low-density amorphous structure of InGaZnO4 at 5.24 grams per cubic centimetre, Zn atom (bonded to 4 O; 3.88 Å from the defect) at interstitial H (charge -1; as a hydroxyl; nearest metals In at 2.5 Å, In at 2.7 Å, Zn at 2.8 Å, In at 2.8 Å and In at 3.1 Å)
functional: HSE06 on r2SCAN geometries
remark: such values missed their lab check; a learned potential made the glass; metals trap two of the electrons, and in HSE06 such forms are almost never as stable as charge +1; includes a lasting rearrangement of the glass
nuclear quadrupole coupling constant C_Q of ⁶⁷Zn: -30.5 MHz